Q: What does r2SCAN give for a (211) slab of YCu<sub>2</sub>O<sub>4</sub> (yttrium copper oxide) (No. 88) (outermost layer O, subsurface YO<sub>2</sub>, from the bulk band edges)?
A: The electron affinity is 4.88 eV.